the homogeneous gas reaction in which GeH4 and TiCl4 swap ligands to yield GeH3Cl and TiHCl3 was studied in ωB97X-D3(BJ), where its r_Ge–Cl (new bond in product 1) equals 2.15 Å, its Mayer bond order of the new Ge-Cl bond in the first product equals 1.01, its Hirshfeld charge of Ge in the first product equals 0.33 e, its r_Ti–H (new bond in product 2) equals 1.65 Å, its Mayer bond order of the new Ti-H bond in the second product equals 0.97 and its charge on the titanium centre in the second product by Hirshfeld partitioning equals 0.44 e. An O atom (neighbours Ga at 1.82 Å (which has 4 O), In at 2.06 Å (5 O), In at 2.12 Å (6 O)) in non-crystalline In-Ga oxide of metal composition In:Ga = 1:2 (quenched structure 6, no defects) was studied in LAK ΔSCF on r2SCAN geometries (remark: not checked against measurements; a learned potential made the glass), where its ΔBE(O 1s) relative to the O mean in the defect-free film equals -0.18 eV. C on N's site next to O on N's site in Si2N2O [Cmc21] (charge +1, spin 1/2, about C1 symmetry, nucleus: Si with 2 O at 1.59 to 1.78 Å, 1 N at 1.69 Å and 1 C at 1.79 Å, 1.79 Å from the atom with the most spin) was studied in DD-PBE0 on HSE06 geometries, where its site spin magnetisation (Voronoi-cell integration) equals 0.018 electrons. Cd(Zr) in m-zirconia (charge -1, spin 1/2, about C1 symmetry, nucleus: Zr with 7 O at 1.99 to 2.32 Å, 4.71 Å from the atom with the most spin) was studied in PBEsol on HSE06 geometries (remark: this charge is never the stable one; the isotropic part is numerically unsure by about 3 MHz; the isotropic part lacks core polarization), where its isotropic ⁹¹Zr HFCC equals -11.2 MHz. The ligand transfer F* + CCl4 → Cl* + CFCl3, which hands Cl to a top Al atom (originally bonded to 2 O and 2 F) on fluorinated α-Al2O3(0001) with 10.2×10¹⁴ F/cm² (in-plane supercell area: 1.37 nm2) was studied in r2SCAN+rVV10 (remark: not checked against measurements; the starting site has a lower form), where its E_ads before reaction (negative = bound) equals -0.43 eV, its overall reaction energy, separated reactants to separated products equals -0.06 eV, its final-state energy before desorption, relative to the separated reactants equals -0.41 eV and its E_des of the gaseous product equals 0.35 eV. Within r2SCAN molecular dynamics, the recoil ejection of H from the surface of pristine Si(100) in the p(2×2) buckled-dimer reconstruction after an uptake of 5.1 HBr nm⁻² (outward normal impulse on the hydrogen atom, bound to 1 surface silicon atom and recessed 1.07 Å from the highest atom, 1.18 nm² simulation cell at 0 K) (remark: not checked against measurements) is found to have a residual outward E_k of escaped H (est., E_recoil = 3.932 eV) of 0.07 eV, a residual outward E_k of escaped H (est., E_recoil = 4.148 eV) of 0.12 eV and a residual outward E_k of escaped H (est., E_recoil = 5.316 eV) of 1.44 eV. An O atom (bonded to 2 Ga and 1 Zn at 1.83 to 1.98 Å) in amorphous Ga-Zn oxide (Ga:Zn = 2:1) (defect-free, quenched sample 6) was studied in r2SCAN with semicore states (remark: such values missed their lab check; a learned potential made the glass), where its ¹⁷O C_Q equals 6.42 MHz. the surface reaction SiHCl3_ad → SiHCl2_ad + Cl_ad on Si-terminated NbSi2(10-12) in the presence of 16.9 coadsorbed Nb per nm² (periodic surface cell of 1.53 square nanometres) was studied in optB88-vdW//rev-vdW-DF2 (remark: the same calculation in rev-vdW-DF2 missed its lab check on clean surfaces' barriers; the surface itself rearranges; the layer rearranges into a lower form than its reference; an adsorbed state may be short-lived; it may split as it lands; counts from the reactant's rearranged layer; the layer is metastable; the path may rise further; only an estimate, as no saddle converged; a reactant or product has no intact minimum), where its activation energy from the adsorbed reactant equals 0.19 eV. Within RPBE//r2SCAN+rVV10, CoSi2(111) with an Si-Co-Si surface trilayer, originally bare, with an adsorbed Cl density of 3.6 atoms nm⁻² (in-plane supercell area: 1.10 nm2) is found to have a surface work function of 5.33 eV and a ΔWF vs. unmodified surface of 0.28 eV. Within PBEsol on HSE06 geometries, the (Vac(Al)–Zr(Al)) defect complex in aluminum nitride (charge 0, spin 1, about Cs symmetry, nucleus: Al with 4 N at 1.87 to 1.89 Å, 1.87 Å from the atom with the most spin, mean of 2 alike, the higher in isotropic coupling's size of 2 such) is found to have a quadrupole coupling constant C_Q(²⁷Al) of 2.91 MHz and a site spin magnetisation (Voronoi-cell integration) of 0.002 electrons. Within r2SCAN ΔSCF, the (Sc(Si)–P(Si)) defect complex in 4H-silicon carbide [P6_3mc] (4H polytype, charge 0, on the Si site with 4 C at 1.88 to 1.89 Å, atom: Sc with 4 C at 2.10 to 2.14 Å, part of the defect) (remark: such values missed their lab check, which had only other elements) is found to have a Sc 2p core-level binding energy shift relative to substitutional Sc on the Si site in charge state -1 of 0.49 eV, an initial-state Sc 2p binding-energy shift with respect to the Sc_Si defect with charge -1 of 0.49 eV and a final-state contribution to the Sc 2p core-level shift relative to Sc on the Si site in charge state -1 of 0.00 eV. A hydroxyl's H at an O vacancy holding two H (charge +2) in amorphous In-Ga-Zn oxide (In:Ga:Zn = 2:1:1) was studied in r2SCAN (remark: such values missed their lab check, which had only other elements; a learned potential made the glass; some sites include a lasting rearrangement of the glass), where its average absolute value of C_Q(²H) across 8 sites equals 0.239 MHz, its smallest absolute ²H quadrupole coupling constant C_Q among 8 sites equals 0.177 MHz, its highest absolute value of C_Q(²H) across 8 sites equals 0.290 MHz and its SD (1σ) of abs(C_Q) for ²H over 8 sites equals 0.042 MHz. A neutral Se atom on As's site in clean GaAs(111)B-2×2 (1.66 nm² cell) was studied in r2SCAN+rVV10 (remark: includes a rearrangement of the surface; its electronic state is in doubt), where its average bond length between Se in the third atomic layer and its host neighbors equals 2.52 Å. The reaction Ge-Se + HBr → Ge-Br + H-Se of one molecule with one Ge-Se bond in a-GeSe2 (bond selected as typical, Ge–Se distance 2.65 Å, first shell of 3 Se for the attacked Ge and 3 Ge for the leaving Se, Ge–Se–Ge angles involving the bond 97°, 105°) was studied in r2SCAN+rVV10 (remark: this method missed its lab check on reaction energies; a learned potential made the glass; the attacked bond doesn't fully break), where its reaction energy relative to the gas-phase molecule and the pristine glass (negative = exothermic) equals 0.69 eV. Within r2SCAN+rVV10, the reaction 1/2 O2(g) → O(surface) on (010) surface of NiSi (indexed in Pnma with b as the shortest axis), initially clean, following adsorption of 14.2 oxygen atoms per nm² (in-plane supercell area: 1.13 nm2) (remark: not checked against measurements; a rebuilt layer, which a real surface needn't reach; the starting surface has a lower form) is found to have an average reaction energy from zero to this coverage of -4.12 eV and an average reaction energy from 10.6 per nm² to this coverage of -4.22 eV. cation-deficient rocksalt ZnO with 4.17% Sn and 4.17% compensating vacancies on the cation sublattice (zero external stress, random alloy modelled by one Zn44Sn2O48 SQS) was studied in HSE06 on r2SCAN+rVV10 geometries (remark: this method missed its lab check), where its theoretical bandgap (counting any defect levels) equals 2.73 eV. One impact of a neutral 50 eV Ar atom on bare Si0.5Ge0.5(100), with buckled dimers (p(2×2)) (incident along the normal, aimed at a point 0.1 Å from the middle of the widest gap between the top atoms, on a line that passes 0.51 Å from Ge 2.9 Å below the top and 1.52 Å from Ge 4.3 Å below the top, slab at 0 K, depths below the host's highest atom, negative above it) was studied in r2SCAN molecular dynamics (remark: one trajectory, not a mean), where its PE gain (t = 394.8 fs) equals 14.87 eV. Si3Ge in the P-4m2 structure with 3.12% substitution of Ge by Pb (3.8×10²⁰ cm⁻³) (periodically doped ordered alloy, neutral impurities, r2SCAN cell parameters from before doping, excluding SOC) was studied in LAK on r2SCAN geometries (remark: not checked against measurements), where its host-band free-carrier density normalised to the dopant density equals 0.00. Within r2SCAN on rescaled PBEsol geometries, a freestanding nanowire (growth direction [100], diameter 0.73 nm) of nickel [Fm-3m] (14 atoms per unit cell, T = 300 K, transport along the wire axis) (remark: not checked against measurements; a lower magnetic state may have been missed) is found to have a ballistic Landauer conductance at μ − E_F = -0.2 eV of 5.81 G₀, a ballistic Landauer conductance at μ − E_F = -0.1 eV of 6.56 G₀, a ballistic Landauer conductance at μ − E_F = +0.1 eV of 5.13 G₀ and a ballistic Landauer conductance at μ − E_F = +0.2 eV of 5.26 G₀. The reaction 1/2 O2(g) → O(surface) on Ge(100)-(2×1) whose dimer atoms each bear one H, after 18.8 O per nm² have adsorbed (in-plane supercell area: 1.28 nm2) was studied in r2SCAN+rVV10 (remark: this method missed its lab check on metals; a rebuilt layer, which a real surface needn't reach), where its average reaction energy from zero to this coverage equals -2.70 eV and its average reaction energy from 12.5 per nm² to this coverage equals -2.62 eV. Within r2SCAN, a Zn atom (neighbours O at 1.92, 1.94, 2.00 and 2.07 Å; nearest metal Zn at 2.95 Å) in amorphous In-Zn oxide (In:Zn = 2:1) (defect-free, quenched sample 3) (remark: not checked against measurements; a learned potential made the glass) is found to have an initial-state Zn 1s core-level shift (CLS) from the mean Zn binding energy in the defect-free film of 0.05 eV. The reaction Si-CH3 + H2S → Si-SH + CH4 of one molecule with one Si-CH3 bond in a-SiC:H (42 at.% H, Si40C44H60) (at one typical 1.89 Å bond of the attacked SiC4 unit, leaving-group C attached to 3 H and 1 Si, its other bonds at 111°, 111° and 112° to this one) was studied in PBE0-D3(BJ) on r2SCAN+rVV10 geometries (remark: barely checked against measurements; the glass is a bond-switching model; probably about 0.2 eV too low, to judge by coupled cluster on molecules), where its saddle-point energy (isolated molecule + pristine glass taken as zero) equals 2.30 eV and its activation barrier ΔE‡ referenced to the molecule's most stable precursor state at the bond equals 1.68 eV. Within harmonic transition-state theory on rev-vdW-DF2, *CH3CH(CH3)OH → *CH3C(CH3)OH + *H on CH2CHCH2*-precovered Mo(110), 2.7 CH2CHCH2* nm⁻² (periodic surface cell of 1.12 square nanometres) (remark: this method missed its lab check on clean surfaces' barriers; may be too fast, as any rise to the separated fragments isn't counted) is found to have a log₁₀ of the forward rate constant k_f (s⁻¹) at 200 °C of 2.3, a log₁₀ of the forward rate constant k_f (s⁻¹) at 300 °C of 4.2, a log₁₀ of the forward rate constant k_f (s⁻¹) at 400 °C of 5.5 and a log10(reaction probability per collision from the gas) at 300 °C, site blocking by the layer ignored of -6.9. Within B3LYP-D4/C-PCM with no outer waters, aqueous [Fe(CH2N5)2(H2O)4] (octahedral, quintet, ligand bound by 2 ring N; ligand, in any protonation state: 5-aminotetrazolate) is found to have a largest harmonic vibrational wave number ν̃ of 3828 cm⁻¹.